Co1 Mo5 Nb6(001) surface in Immm, 6.7 Å thick film; r2SCAN; magnetic moment per atom: 0.16 μB per atom
Bi1 Cu1 Mn1 Se3(010) surface in P2₁/m, 7.8 Å thick film; r2SCAN (remark: not the ground state); magnetic moment per atom: 0.83 μB per atom
Co4 Mn1 Pt4 in I4/mmm; PBEsol; magnetic moment per atom: 1.27 μB per atom
MnFe2Ni in R-3m, (11-20) surface, 4.9 Å film; HISS; magnetic moment per atom: 2.37 μB per atom
Hf1 Mo1 O4 in I4₁/amd; r2SCAN; magnetic moment per atom: 0.33 μB per atom
Mn3Sb, (111) film, about 9 Å thick, with Rh for the outermost Mn; rMS-RPBEl; magnetic moment per atom: 0.97 μB per atom
S1 V1(112̄0) surface in P6̄m2, 10.9 Å thick film; PBEsol; magnetic moment per atom: 0.24 μB per atom
YMn2Ge2 in Fmmm; v2-sregTM; magnetic moment per atom: 0.81 μB per atom